Simulation summary

[PBEsol + dilute-defect thermodynamics] LuSi (Cmcm), 0.2 at.% excess Lu (remark: the same calculation in r2SCAN missed its lab check on diffusion in compounds): effective activation energy for Lu vacancy-mediated diffusion along the a axis at 300 °C (formation + migration) = 6.29 eV, Arrhenius activation energy of Da for the Lu antisite-vacancy pair at 300 °C, including defect formation and migration = 3.61 eV, effective diffusion activation energy Ea at 300 °C, Lu self-interstitial mechanism, a direction, sum of formation and migration energies = 5.54 eV, effective diffusion activation energy Ea at 300 °C, Si self-interstitial mechanism, a direction, sum of formation and migration energies = 6.37 eV